Q: What does RPBE//rev-vdW-DF2 give for the reaction Cu(hfac)2* → Cu(hfac)* + hfac* on Cu(111) (hfac: hexafluoroacetylacetonate)?
A: The transition-state level on the energy profile, with the gas-phase reactant as zero is 0.47 eV.

Task: estimate the rev-vdW-DF2 result for (CH₃)₃CNH₂ adsorbed on the Co(0001) surface (remark: this method missed its lab check).
Answer: E_ads (negative if bound) -1.14 eV and formation energy relative to CH₄(g), NH₃(g) and H₂(g) 1.46 eV

Task: estimate the transition-state theory on HSE06-D3(BJ)//r2SCAN+rVV10 result for the reaction MoF6 → MoF5* + F* at a full inhibitor layer of bis(dimethylamino)dimethylsilane (bound by SiMe2(NMe2)2 + H* → SiC4H12N* + C2H7N; 2.1 per nm²) on amorphous SiO2 with 4.1 OH per nm² (1.45 nm² cell, gas at 10 Pa) (remark: not checked against measurements; its electronic state is in doubt; one patch of a glass that a learned potential made; the slab has a lower form; with estimated vibrations).
Answer: log10(k/s⁻¹) from the adsorbed state at 400 °C -3.0

Task: estimate the rev-vdW-DF2//r2SCAN+rVV10 result for the etch step SF6(g) → 3 F (each on 1 Si) + SF3 (on 1 Si) (SF6 breaking its S-F bond) on unpassivated Si(100) surface, p(2×2) reconstruction with buckled dimers (1.18 nm² cell) (remark: not checked against measurements).
Answer: reaction barrier with respect to the adsorbed reactant 0.22 eV, E_TS relative to the separated reactants 0.00 eV, transition-state energy relative to the final state, E_TS − E_FS 8.40 eV and effective activation energy E_a,eff (largest uphill climb from any state to a later one) 0.22 eV

Task: estimate the rev-vdW-DF2 result for SiH₂Cl₂ on the Sc/Si-terminated ScSi(010) surface (c < a < b setting) (remark: some starts fell apart, so it may be short-lived).
Answer: change in zero-point energy upon adsorption -0.03 eV, q_Bader(ads) -1.30 e, ΔΦ_ads at an area of 1.16 nm² per adsorbate 1.12 eV and ω_max of the adsorbate (harmonic) 2113 cm^-1

Q: What does r2SCAN ΔSCF on HSE06 geometries give for an O atom (bonded to 2 Si at 1.66 Å with an angle of 138°; 1.7 Å from the defect's centre; 0.1 Å into the Si from the Si/SiO2 interface at the channel's lower face) at a Si dangling bond (backed by two Si and one O) (charge 0; spin moment 1 μB; 0.4 Å into the Si from the Si/SiO2 interface at the channel's lower face) in a stack of HfO2/nitrided SiO2 on Si(001) (remark: atoms' shifts narrowly missed their lab check; one small model of the interface; the mean of any spin-split line)?
A: The E_B(O 1s, with defect) − E_B(O 1s, same atom without defect) is -0.08 eV.

Q: What does transition-state theory on rev-vdW-DF2//r2SCAN+rVV10 give for (2,4-dimethylpentadienyl)(ethylcyclopentadienyl)ruthenium adsorbed on a full inhibitor layer of butylphosphonic acid (bound by BuPO3H2 → PC4H10O3* + ½ H2; 5.7 per nm²), less one molecule per cell, on pristine Ru(0001) (1.57 nm² cell, gas at 10 Pa) (remark: not checked against measurements; the reference layer relaxed to a lower form; with estimated vibrations)?
A: The log10(equilibrium coverage) of the molecularly adsorbed species at 250 °C, as a fraction of sites and with reactions neglected is -11.0.

Q: What does PBE0-D3(BJ)/SMD//B3LYP-D4 give for the aqueous cleavage of the Hf-O bond of Hf(OH)2F-OHf(OH)3 (a cluster model of HfO2) by H2O2 (keeping its O-O bond) (3 further explicit waters, etchant at 1 mol/L, a path on which the metal first binds the new group) (remark: this method missed its lab check; no saddle was found, so a constrained structure stands in for it; includes the metal's uptake of water; the metal may hold too few waters; forms with a further bridge, which can be much lower, were left out)?
A: The Gibbs free energy of the first transition state (Hf-O bond formation) relative to the separated reactants at 25 °C is -37.3 kJ/mol.

Q: What does a collision-limit estimate on ωB97M-V//PBE0-D3(BJ) give for the gas-phase reaction [Mg(NMe2)2]2 → 2 Mg(NMe2)2 (remark: not checked against measurements)?
A: The upper limit of log10 k∞ (k∞ in s⁻¹) at 200 °C is -8.5, the upper limit of log10 k∞ (k∞ in s⁻¹) at 300 °C is -3.7 and the upper limit of log10 k∞ (k∞ in s⁻¹) at 400 °C is -0.3.

Q: What does rev-vdW-DF2 give for CH₃N(CH₂)NH₂(ads) → CH₃NCH₂(ads) + NH₂(ads) on Mo(110) (remark: this method missed its lab check)?
A: The transition-state energy relative to the adsorbed reactant is 0.35 eV.

Task: estimate the ωB97M-V//ωB97X-D3(BJ) result for gaseous RuCp(allyl)(CO)⁻ (rearranged, anion of: (allyl)(carbonyl)(cyclopentadienyl)ruthenium) (remark: the ion is at best metastable).
Answer: multiplicity of the electronic ground state 2

Q: What does DFT (r2SCAN) give for an O atom (bonded to 4 In; 3.03 Å from the defect) at an O vacancy holding one H (charge +1; as H on metal; the missing O was bonded to 3 In; nearest metals In at 1.8 Å, In at 2.2 Å, In at 2.3 Å, In at 3.2 Å and In at 3.6 Å) in amorphous InGaZnO_x (In/Ga/Zn molar ratio 10/1/1) (remark: not checked against measurements; a learned potential made the glass; without the cell's charged background, about 0.2 eV higher per unit of positive charge; with the core hole its sign may differ)?
A: The initial-state O 1s core-level shift (CLS) from the mean O binding energy in the defect-free film is 0.21 eV and the ΔE_B(O 1s, initial state) with respect to the same site in the defect-free cell is 0.15 eV.

Q: What does RPBE ΔSCF on r2SCAN+rVV10 geometries give for an F atom (bonded to C) of intact adsorbed CF on bare CoSi₂(111) slab whose topmost trilayer is Si–Co–Si (coverage 0.91 per nm²) (remark: its lab check passed, but had no case like this; at best metastable, as a reacted form is lower; a bond of the surface opens)?
A: The F 1s core-level binding energy relative to E_F (calibrated against one experimental peak) is 684.88 eV.

Task: estimate the DFT (r2SCAN) result for an O atom (bonded to 3 In and 1 Zn; 3.81 Å from the defect) at interstitial H (charge +1; as a hydroxyl; nearest metals In at 2.8 Å, Zn at 2.9 Å, In at 3.0 Å, Zn at 3.0 Å and In at 3.1 Å) in InGaZnO₄ in a low-density amorphous state at 5.24 g/cm³ (remark: not checked against measurements; a learned potential made the glass; includes a lasting rearrangement of the glass; without the cell's charged background, about 0.2 eV higher per unit of positive charge; with the core hole its sign may differ).
Answer: initial-state O 1s core-level shift (CLS) from the mean O binding energy in the defect-free film -0.55 eV and ΔE_B(O 1s, initial state) with respect to the same site in the defect-free cell -0.32 eV

Task: estimate the DFT (r2SCAN) result for Hg replacing Zr (HgZr) in monoclinic zirconium dioxide (net spin 1 μB at charge +1 and 0 μB at charge 0, in a metastable form at charge +1) (remark: from an extrapolated curve; such values missed their lab check).
Answer: energy released on relaxing charge state +1 from the equilibrium geometry of charge state 0 to its own 0.71 eV and S (q = +1, from the q = 0 geometry) 20

Task: estimate the PBE0-D3(BJ) result for the gas-phase reaction ZnMe(vinyl) → ZnHMe + C2H2 (remark: not checked against measurements).
Answer: ΔH^‡(298 K), single step 238.1 kJ/mol and entropy of activation at 298 K and 1 bar (one step) -3 J/(mol K)